With r²SCAN, we obtain for WTi2Se6 in P-31m a D(E) averaged from about 0.2 eV below to about 0.2 eV above E_F of 0.204 states/eV per atom, a spin polarisation of the electronic states near the Fermi level of 81.99 % and a largest local magnetic moment (spin contribution) of 1.301 μ_B.

With rigid-ion Morse (force field), we obtain for Ba3Sn2O7 in Cmmm (-0.8% biaxial strain in the (100) plane) a volume per atom of 14.9 Å3/atom.

With rMS-RPBEl, we obtain for In3Al2N2Sb3 in R3m a volume per atom of 24.8 Å3/atom.

With PET-MAD-S 1.6 (machine-learned potential), we obtain for ordered AuAl0.5Ga0.5S0.5Se1.5 in P1 a bulk modulus K of 28 GPa.

Calculations on Y2SiCrO8 in I-4 with PBEsol yield a volume per atom of 11.2 Å3/atom.

With mBEEF, we obtain for ordered Sn0.5Si0.5C3 in Amm2 a RI at 193 nm of 1.024 and a k at 193 nm of 0.938.

Calculations on GeH3BCl5PSi in P2_1/m (at a pressure of 1 GPa) with LDA yield an electron band mass of 1.75 m_e.

With r²SCAN, we obtain for PtF2 in P4_2/mnm (cell parameters taken from NiF2) (remark: doubtful: a missing or small moment may come from starting with too little spin, or none) a computed bandgap energy of 0.00 eV.

Calculations on Ni2Te in P63/mmc with MS2 yield a D(E) averaged from about 0.2 eV below to about 0.2 eV above E_F of 0.721 states/eV per atom.

Calculations on Na4WO5 in I4 with PBEsol (remark: without LO-TO splitting) yield a top zone-centre optical mode of 805 cm-1.

With HSE06, we obtain for Ti5Pt3 in P-4m2 a D(E) averaged from about 0.2 eV below to about 0.2 eV above E_F of 0.405 states/eV per atom.

With r2SCAN+D3(BJ), we obtain for ordered Sc2BiSe0.5S0.5 in I-4m2 (cell parameters taken from In4Bi2SeS) a D(E) averaged from about 0.2 eV below to about 0.2 eV above E_F of 0.640 states/eV per atom.

Calculations on FeCo3Ni3 in Cm with MACE-MPA-0 (machine-learned potential) (remark: without LO-TO splitting) yield a top zone-centre optical mode of 244 cm-1.

With optB88-vdW, we obtain for IrCu3Al4 in P4/mmm a D(E) averaged from about 0.2 eV below to about 0.2 eV above E_F of 0.332 states/eV per atom.

With SCAN, we obtain for Mg3HfAu4 in P4/mmm a volume per atom of 17.3 Å3/atom.

Calculations on CaSnS2 in P4/mmm with rMS-RPBEl yield a formation enthalpy of -1.22 eV/atom.

With GFN1-xTB (tight binding), we obtain for GaAs in P6_3/mmc (cell parameters taken from AlAs) (remark: doubtful: it relaxed to a cell whose proportions differ from the given one's by over 8%) a G_VRH of 31.81 GPa, a modulus of elasticity (Hill average) of 88.35 GPa, a C11 of 159.6 GPa, a C12 of 122.5 GPa, a C13 of 103.9 GPa and a C33 of 213.1 GPa. In experiments on unstrained GaAs (F-43m), the shear modulus is 46.6 GPa and the Young's modulus is 116 GPa.

Calculations on NiSbSn in R-3m ((0001) biaxial strain, ε_∥ = -1.5%, ε_⊥ = 0) with r²SCAN yield a D(E) averaged from about 0.2 eV below to about 0.2 eV above E_F of 0.474 states/eV per atom, an energy relative to the unstrained structure of 6.071 meV per atom and a mean in-plane stress σ_∥ (positive = tensile) of -3.119 GPa.

With r²SCAN, we obtain for BeCd6Se5Te2 in R3m an electron band mass of 0.10 m_e.

Calculations on wurtzite-derived Zn2PN3 (uniaxial [100] strain of -1.2%) with HSE06 yield a volume per atom of 10.4 Å3/atom.

With r²SCAN, we obtain for ordered Cd0.75Mg0.25S0.25Se0.75 in P3m1 a bulk modulus K of 53 GPa.

Calculations on AlGaS2Se in Cmc2_1 with r2SCAN+D3(BJ) yield a volume per atom of 20.5 Å3/atom.

With EAM (force field), we obtain for Co3PtCu in R3m (at a pressure of 7.5 GPa) a volume per atom of 11.6 Å3/atom.

Calculations on Nb4ZnC2As in P-6m2 ((0001) biaxial strain, ε = -1.5%) with r²SCAN yield an a-axis length of 3.202 Å, a c of 12.82 Å, a mass density of 7.820 g/cm³, an average nearest-neighbor distance ⟨d_NN⟩ of 2.324 Å, a shortest Nb–neighbor distance in the first coordination shell of 2.165 Å and a distance from Nb to its farthest first-shell neighbor of 2.223 Å.

Calculations on Au3NiSn3 in R-3 with HSE06 yield a D(E) averaged from about 0.4 eV below to about 0.4 eV above E_F of 0.335 states/eV per atom.

With HSE06, we obtain for Mn2Ta2CSi2 in I4/mmm a total magnetic moment per atom of 0.90 μB per atom.

Calculations on In2GaYN4 in Amm2 with PBEsol yield a lowest optical phonon frequency at Γ (imaginary shown as negative) of 75.82 cm-1.

With MACE-MPA-0+D3(BJ) (machine-learned potential), we obtain for CaSc2O4 in Fd-3m a polycrystalline P-wave velocity of 7.394 km s⁻¹, a polycrystalline transverse sound velocity of 3.555 km s⁻¹ and an elastic-constant Debye temperature T_D of 501.5 K.

Calculations on Co2Mg3 in P-3m1 (cell parameters taken from Co2In3) with r²SCAN yield a D(E) averaged from about 0.2 eV below to about 0.2 eV above E_F of 0.612 states/eV per atom, a spin polarisation of the electronic states near the Fermi level of -34.47 % and a largest local magnetic moment (spin contribution) of 1.706 μ_B.

With PBEsol, we obtain for ordered Cu2CdSi0.5Ge0.5S4 in Amm2 (cell parameters taken from Cu4Zn2SiGeS8) an electron band mass of 0.16 m_e.

Calculations on ordered BeS0.5Se0.5 in I-42d with PET-OMAD-S (machine-learned potential) (remark: without LO-TO splitting) yield a top zone-centre optical mode of 626 cm-1.

With LDA, we obtain for Ba2IrPtO6 in P-3m1 (remark: doubtful: it includes the strain energy of another functional's geometry) a formation enthalpy of -1.94 eV/atom.